DFT results

- rutile O₂Ti (space group P4₂/mnm), Ga incorporated on the Ti sublattice complexed with an O vacancy defect (GaTi–VO), charge +2, spin 1/2, about C1 symmetry, nucleus: Ti with 6 O at 1.87 to 2.14 Å, 2.14 Å from the atom with the most spin: PBEsol on HSE06 geometries isotropic hyperfine parameter a for ⁴⁷Ti 1.94 MHz, dipolar hyperfine constant T for ⁴⁷Ti (A∥ = a_iso + 2T) -0.16 MHz, ⁴⁷Ti quadrupolar coupling constant -16.3 MHz, site spin magnetisation (Voronoi-cell integration) -0.020 electrons